DFT results

Formula  System  Theory  Remark  Result
reaction Ta((CH3)3CN)(HN(CH3)2)(N(CH3)2)2N* → Ta((CH3)3CN)(N(CH3)2)2N* + HN(CH3)2* on N-terminated ε-TaN(10-11)  -  r²SCAN+rVV10//rev-vdW-DF2  this method puts whole depositions too far uphill  reaction energy E_rxn, non-interacting separate adsorbates -1.63 eV
hydroxylated wurtzite ZnO(0001), with 5.6 bridging OH per nm²  reaction OH* + H2S → SH* + H2O (surface group's replacement), 1.08 nm² cell  HSE06-D3(BJ)//r²SCAN+rVV10  not checked against measurements; other bonds change too; the polar slab has an unscreened field; the product isn't quite the equation's  energy of the separated products relative to the separated reactants -1.08 eV; desorption energy of the volatile product 0.91 eV
decomposition of chemisorbed or physisorbed CHNH2 to surface-bound CNH2 and H on Al/Ru-terminated RuAl(110)  -  RPBE//rev-vdW-DF2  not checked against measurements  reaction energy E_rxn, non-interacting separate adsorbates -0.81 eV
the reaction HCOOH* → CHOH* + O* on Mo(110) precovered with 1.1 PhMe per nm²  1.75 nm² cell  optB88-vdW//rev-vdW-DF2  not checked against measurements  reaction energy E_rxn, non-interacting separate adsorbates -0.98 eV
MgF2 surface with (110) orientation  ligand transfer F* + AlCl(CH3)2 → CH3* + AlFCl(CH3), which hands CH3 to a top Mg atom (originally bonded to 5 F; already with 1 CH3 in place of as many F), 1.58 nm² surface cell  RPBE//r²SCAN+rVV10  not checked against measurements; the ligand ends on another atom  ΔE (separated reactants → separated products) 1.13 eV
dissociation of adsorbed AlHBr into AlH* and Br* on Al-terminated ZrAl3(110) (D0₂₃ structure)  -  rev-vdW-DF2  this method puts whole depositions too far uphill  reaction energy E_rxn, non-interacting separate adsorbates -0.07 eV
amorphous GeSe  reaction Ge-Se + HCl → Ge-Cl + H-Se of one molecule with one Ge-Se bond, at one 2.4 Å bond picked as typical, with the attacked Ge bonded to 2 Se and 2 Ge, and the leaving Se to 2 Ge at an angle of 96° to the bond  r²SCAN+rVV10  this method missed its lab check on reaction energies; a learned potential made the glass; the attacked bond doesn't fully break  net reaction energy E_rxn (reference: molecule in vacuum and empty glass matrix, negative values favorable) 1.07 eV
Al(CH3)3Cl* + TiCl3* → Al(CH3)2Cl* + Ti(CH3)Cl3* on Al3Ti(110) (Al termination)  -  optB88-vdW//rev-vdW-DF2  this method puts whole depositions too far uphill; an adsorbate has partly split  reaction energy E_rxn, non-interacting separate adsorbates -0.56 eV
Hf2Si2O5N2 glass  reaction Hf-O + H2 → Hf-H + H-O of one molecule with one Hf-O bond, one representative reaction site, r(Hf–O) = 2.11 Å, first shell of attacked Hf: 4 O + 2 N, of leaving O: 1 Si + 2 Hf, at 97° and 100° from the O–Hf bond  r²SCAN on r²SCAN+rVV10 geometries  the same calculation in r2SCAN+rVV10 missed its lab check on reaction energies; a learned potential made the glass; other bonds change too; the search is unsure in glasses with a metal; the search may have missed a lower form  net reaction energy E_rxn (reference: molecule in vacuum and empty glass matrix, negative values favorable) 2.51 eV
the reaction HCO* → CH* + O* on Al/Cu-terminated θ-CuAl2(101)  -  RPBE//rev-vdW-DF2  not checked against measurements; the surface itself rearranges  reaction energy E_rxn, non-interacting separate adsorbates -1.34 eV
CCCHCHO* + O* → CCCHCO* + OH* on Rh(100)  -  RPBE//rev-vdW-DF2  not checked against measurements  reaction energy E_rxn, non-interacting separate adsorbates -0.22 eV
CH2CHCH2* + O* → CH2CCH2* + OH* on Pt(111)  -  r²SCAN+rVV10//rev-vdW-DF2  not checked against measurements  reaction energy E_rxn, non-interacting separate adsorbates 0.19 eV
reaction Co(tmeda)Cl2* → Co(CH3N(CH2)CH2CH2N(CH3)CH3)Cl2* + H* on Si-terminated CoSi2(111)  tmeda: tetramethylethylenediamine  r²SCAN+rVV10//rev-vdW-DF2  this method puts whole depositions too far uphill  reaction energy E_rxn, non-interacting separate adsorbates 0.46 eV
HCOOH(ads) → CHOH(ads) + O(ads) on Me-amd-precovered (2.4 nm⁻²) Ru(10-15)  1.69 nm² cell, Me-amd: N,N'-dimethylacetamidinate  RPBE//rev-vdW-DF2  not checked against measurements  reaction energy E_rxn, non-interacting separate adsorbates 0.42 eV
SiH2I2* → SiHI2* + H* elementary reaction on Si-terminated IrSi ((011) facet, axes b < a < c) with an Si precoverage of 7.6 per nm²  surface cell area 1.57 nm²  rev-vdW-DF2  not checked against measurements  reaction energy E_rxn, non-interacting separate adsorbates -2.26 eV
HfF4 surface with (100) orientation  ligand transfer F* + HCOOH → HCOO* + HF, which hands HCOO to a top Hf atom (originally bonded to 6 F), 1.52 nm² surface cell  ωB97M-V//r²SCAN+rVV10  not checked against measurements; the product has a lower form  ΔE (separated reactants → separated products) -0.03 eV; energy to desorb the gaseous product 1.12 eV
reaction SiHC(CH3)(NCH3)2* → Me-amd* + SiH* on Ni/Si-terminated NiSi(010) (axes b < a < c)  Me-amd: N,N'-dimethylacetamidinate  RPBE//rev-vdW-DF2  not checked against measurements  reaction energy E_rxn, non-interacting separate adsorbates -1.28 eV
decomposition of surface-bound Al(CH3)F2 to surface-bound AlF2 and CH3 on aluminum-terminated NiAl(100)  -  RPBE//rev-vdW-DF2  this method puts whole depositions too far uphill  reaction energy E_rxn, non-interacting separate adsorbates 0.09 eV
β-Si3N4(0001) slab covered with 6.0 Cl/nm² and 6.0 NH/nm²  etch step (*N)2SiCl2 + HCl(g) → (*N)SiCl3 + *NH (HCl breaking the Si-N back bond; once the site has reacted with 1 HCl; the site also has a dative bond to *NH2), 1.50 nm² surface cell  HSE06-D3(BJ)//r²SCAN+rVV10  not checked against measurements; includes the relief of any strain from the step before; other bonds change too  reaction energy from separated reactants to product -1.21 eV
reaction Hf(N(CH3)2)3(NH)* → Hf(N(CH3)2)3N* + H* on Hf/N-terminated HfN(100)  -  RPBE//rev-vdW-DF2  this method puts whole depositions too far uphill  reaction energy E_rxn, non-interacting separate adsorbates 0.02 eV
borosilicate glass with four B to 15 Si (modelled as Si30B8O72)  reaction Si-O + HCl → Si-Cl + H-O of one molecule with one Si-O bond, at one 1.62 Å bond picked as typical, with the attacked Si bonded to 4 O, and the leaving O to 2 Si at an angle of 151° to the bond  PBE0-D3(BJ) on r²SCAN+rVV10 geometries  the same calculation in r2SCAN+rVV10 missed its lab check on reaction energies; the glass is a bond-switching model  net reaction energy E_rxn (reference: molecule in vacuum and empty glass matrix, negative values favorable) 1.21 eV
(111) surface of germanium with every outermost atom terminated by a single fluorine atom  etch step H(g) → H (on the site's neighbour Ge), with the surface's Ge-Ge parted (the first reaction of H• near the Ge-Ge back bond of (*Ge)2GeF2; once the site has reacted with 1 F2), 1.25 nm² surface cell  rev-vdW-DF2//r²SCAN+rVV10  not checked against measurements; an adsorbed atom starts beneath the surface  reaction energy from separated reactants to product -1.48 eV
fluorinated (0001)-oriented alpha-phase Al2O3, fluorine areal density 15.3×10¹⁴ cm⁻²  ligand transfer F* + TiCl4 → Cl* + TiFCl3, which hands Cl to a top Al atom (originally bonded to 3 O and 3 F; already with 2 Cl in place of as many F), 1.37 nm² surface cell  r²SCAN+rVV10  not checked against measurements; a surface atom is also pulled from its site  final-state energy before desorption, relative to the separated reactants 0.99 eV
otherwise clean InSb(110) surface  reaction H* + H* → H2(g) (recombinative desorption) at two top atoms that face each other across a trough (In-H and Sb-H), 1.80 nm² surface cell  RPBE//r²SCAN+rVV10  not checked against measurements  reaction energy to the separated products -0.85 eV; ΔE_r to the adsorbed product state, prior to desorption -0.82 eV; desorption energy of the volatile product -0.03 eV